DFT results

1. LiAuS [Cmme, No. 67]: r2SCAN meta-GGA ion-clamped dielectric constant 5.95, lowest Γ-point optical vibrational wavenumber 34 cm-1, maximum phonon frequency ω_max at Γ (with NAC) 420 cm-1